DFT results

hydroxylated α-cristobalite SiO<sub>2</sub>(101) (single silanols, 4.9 OH/nm²), band of the bend of OH bonded to Si (mixed with the Si-O stretch of OH bonded to Si; motion of the slab's own bonds; one mode per cell) at the reacting site before the step O-H* + Ru(EtCp)(dmpd) → O-Ru(EtCp)* + Hdmpd (dmpd = 2,4-dimethylpentadienyl), simulation cell of 1.6 nm² by PBEsol (remark: such values missed their lab check in r2SCAN+rVV10) => harmonic wavenumber 991 cm-1